When SnSi₅ (space group Imm2, orthorhombic) is calculated with PBE, the mh* (harmonic average over directions) is 0.192 m₀.